Calculated properties

| Crystal | Space group | Method | Result |
|---|---|---|---|
| Br3GaSi | P21/m, #11 | r2SCAN+rVV10 | heat of formation -0.68 eV atom⁻¹ |
| MnRuP | P-62m | DFT-PBE | density 7.84 g/cc; ΔE vs. competing phases 15 meV/atom; cohesion energy 5.20 eV atom⁻¹; electronic density of states at the Fermi level N(E_F) 0.61 per eV per atom |
| Co6Nb2W5 | R3m, #160 | DFT-r2SCAN | magnetic moment 0.00 Bohr magnetons per atom |
| Hf | Pm-3n, #223 | DFT-PBE | heat of formation 0.25 eV atom⁻¹ |